Calculated properties

| Crystal | Symmetry | System | Method | Remark | Result |
|---|---|---|---|---|---|
| α-Ga2O3 | R-3c | Sb on Ga's site, neutral, 1e20 defects/cm³, averaged over directions | HSE06 (partly with r²SCAN force constants) + T-matrix and Boltzmann transport | the same calculation in r2SCAN missed its lab check | suppression of the phonon thermal conductivity at room temperature 15 %; defect contribution to the thermal resistivity at room temperature 12 m K/kW |
| polar orthorhombic (Pca21) HfO2 with Ca on 6.25% of the cation sites and compensating vacancies on 3.12% of the O sites | - | (111) film at +2% biaxial strain, one quasi-random Hf30Ca2O62 cell, single domain, axis 1 the long one and 3 along the polarization as counted from fluorite | GGA-PBEsol | not checked against measurements | stiffness tensor element c11 275 GPa; stiffness tensor element c22 349 GPa; stiffness tensor element c33 358 GPa; stiffness tensor element c23 113 GPa; stiffness tensor element c13 84 GPa; stiffness tensor element c12 108 GPa |
| MoO(HCl)NCl2/β-Mo2N(001) (mixed Mo/N termination) | - | - | rev-vdW-DF2 | some starts fell apart, so it may be short-lived | d(Mo–N) in the adsorbate 1.78 angstrom; d(Mo–O) in the adsorbate 1.93 angstrom |
| reaction RhCp(CO)2(g) + 5/4 O2(g) → Rh(s) + 3/4 CpH(g) + CO2(g) + 9/4 CO(g) + 1/4 H2O(g) | - | - | r²SCAN+rVV10//rev-vdW-DF2 | this method missed its lab check, putting depositions too far uphill | reaction energy from total electronic energies -3.35 eV; reaction free energy at 200 °C with each gas at 1 bar -4.77 eV; reaction free energy at 300 °C with each gas at 1 bar -5.04 eV; reaction free energy at 400 °C with each gas at 1 bar -5.31 eV |
| Ru (0001), bare | - | reaction [C4H10O3P]H* + HfI4 → [C4H10O3P]HfI3* + HI at a full inhibitor layer of butylphosphonic acid (bound by BuPO3H2 → PC4H10O3* + ½ H2; 5.7 per nm²), 1.57 nm² periodic slab, gas held at 10 Pa | transition-state theory on rev-vdW-DF2//r²SCAN+rVV10 | not checked against measurements; from a constrained structure, not a true saddle; the final products' energy is unknown; the reference layer relaxed to a lower form; with estimated vibrations | log10 of the net rate per site in s⁻¹ at 150 °C, ignoring competing reactions -44.6; log10 of the net rate per site in s⁻¹ at 250 °C, ignoring competing reactions -36.4; log10 of the net rate per site in s⁻¹ at 350 °C, ignoring competing reactions -30.8 |
| SiF3CH3(a) → SiF2CH3(a) + F(a) on the Si-terminated (112) face of the tetragonal polymorph of MoSi2 | - | - | RPBE//rev-vdW-DF2 | the reactant is unbound in this method, so this means little | E_a from the adsorbed reactant 1.32 eV |
| gaseous SbI | - | name: antimony monoiodide | r²SCAN-D4//ωB97X-D3(BJ) | not checked against measurements; probably a little low, as the bonds to iodine come out too short | electron affinity at the fixed neutral geometry 1.44 eV; vertical detachment energy of the anion 1.59 eV |
| unsupported (100) nanosheet comprising 6 cationic layers of orthorhombic Pca21-Hf0.5Zr0.5O2 | - | polarization along c, alternating Hf and Zr planes, 2 O replaced by NH per 26 Å² cell on each surface | HSE06 on r²SCAN+rVV10 geometries | not checked against measurements | E_surf (mean of both faces, relative to the crystal and free NH3 and H2O at 0 K) 2.73 J/m²; total energy referenced to the monoclinic (P21/c) bulk crystal and isolated NH3 and H2O at T = 0 K 791.1 meV per cation; E(parent bulk) − E(monoclinic P21/c bulk) 66.5 meV per cation; substitution energy relative to the clean slab, per O replaced by NH, with NH3 as reactant and H2O as by-product (negative if exothermic) 1.021 eV |
| (Y, Al) co-substituted perovskite CaTiO3 (1 Y on Ca sites and 1 Al on Ti sites per 8 formula units) | - | single SQS realization, relaxed to zero stress then held at constant strain, P1 symmetry, a ≤ b ≤ c in the pseudocubic frame, monodomain state at 0 K | GGA-PBEsol | the same calculation in r2SCAN+rVV10 missed its lab check; the cell is polar, so this may be a frozen ferroelectric's response; r2SCAN+rVV10 overestimates undoped CaTiO3's permittivity | directionally averaged static relative permittivity ε_r 134; zero-frequency relative permittivity along a 171; ε_b(0) 126; c-axis static dielectric constant 106 |
| an isolated pair of neutral Sn and Sb atoms | - | lowest electronic state found, positive if the Sb end is positive | scalar-relativistic r²SCAN | - | dipole moment at a separation of 0.35 Å -0.24 D; dipole moment at a separation of 0.4 Å -0.29 D; dipole moment at a separation of 0.45 Å -0.34 D; dipole moment at a separation of 0.5 Å -0.36 D; dipole moment at a separation of 0.6 Å -0.31 D; dipole moment at a separation of 0.7 Å 0.44 D |
| bare Mo(110) | - | surface Mo atom (bonded to H and 10 Mo; level with the adsorbate-free surface's top heavy atom; one of 2 alike) beside the adsorbed product of the step NH3 → NH2* + H* (NH3 dissociates at a bond to H), coverage 0.89 per nm² | r²SCAN+rVV10 | the product may have lower forms | bond length d(Mo-H) 1.92 angstrom; smallest bond length d(Mo–Mo) 2.65 angstrom; Mo-Mo bond length (max) 3.15 angstrom |
| bare C54-TiSi2(001) | - | reaction [C6H5N]H* + Hf(NMe2)4 → [C6H5N]Hf(NMe2)3* + HNMe2 (Hf(NMe2)4 = tetrakis(dimethylamido)hafnium) at a full inhibitor layer of aniline (bound by aniline → C6H6N* + H*; 4.5 per nm²), less one molecule per cell,, 1.57 nm² cell | r²SCAN+rVV10 | the slab has a lower form | shorter active H-N distance in the transition state 1.27 angstrom; TS H···N distance, longer reacting contact 1.32 angstrom; shorter active Hf-N distance in the transition state 2.20 angstrom; TS Hf···N distance, longer reacting contact 3.76 angstrom |
| interstitial H in amorphous In-Ga-Zn oxide (In:Ga:Zn = 3:1:2) | - | 168-atom sample no. 1 | HSE06 + transition-state theory with r²SCAN prefactors | a learned potential made the glass; the activation energy is too high, to judge by measurements | log10(D [cm²/s]) (q = +1, T = 100 °C) -15.0; log10(D [cm²/s]) (q = +1, T = 200 °C) -12.4; log10(D [cm²/s]) (q = +1, T = 300 °C) -10.7; log10(D [cm²/s]) (q = +1, T = 400 °C) -9.5 |
| interstitial O in amorphous In-Ga-Zn-O with an In:Ga:Zn atomic ratio of 3:2:1 | - | at a site where it rests at charge 0 as a peroxide ion, with O bonded to Zn at 2.10 Å, In at 2.13 Å, In at 2.37 Å, and O bonded to Ga at 2.08 Å, In at 2.27 Å, In at 2.58 Å | HSE06 (relaxed in HSE06) | a learned potential made the glass; not checked against measurements, and a related check on crystals missed; one site in one model | E_c − ε(0/1-) 0.21 eV; E_c − ε(1-/2-) 1.31 eV; ε(0/2-) − E_v 1.53 eV; ε(0/1-) − E_v 2.08 eV; ε(1-/2-) − E_v 0.98 eV |
| Si/Ti-terminated Ti5Si3(0001) with adsorbed Si2Cl6 | - | - | rev-vdW-DF2 | this method missed its lab check on binding energies; the program warned about an electronic state; some starts fell apart, so it may be short-lived | ΔG of adsorption at 200 °C and a pressure of 10 Pa, harmonic adsorbate model 0.19 eV; ΔG of adsorption at 300 °C and a pressure of 10 Pa, harmonic adsorbate model 0.46 eV; ΔG of adsorption at 400 °C and a pressure of 10 Pa, harmonic adsorbate model 0.72 eV |
| (0001) surface of β-Si3N4 with NH2 and NH coverages of 6.0 and 6.0 nm⁻² | - | C atom (in C6H19HfN4; bonded to 3 H and N; one of 2 alike) of the adsorbed product of the step N-Hf(NEtMe)3* + N2H4 → N-Hf(NEtMe)2(NHNH2)* + HNEtMe (earlier: Hf(NEtMe)4 binds at N-H and loses NEtMe as HNEtMe), coverage 0.67 × 10¹⁴ cm⁻² | PBEsol ΔSCF on r²SCAN+rVV10 geometries | its lab check passed, but had no case like this; the product may have lower forms | C 1s XPS binding energy referred to the vacuum level of the surface before adsorption and calibrated to a single measured peak 289.37 eV |